Simulation summary

Formula & Symmetry & Method & θD from the mean sound velocity [K] \\
\hline
Pd8SbP2 & C2/m & GGA-PBEsol & 269.3 \\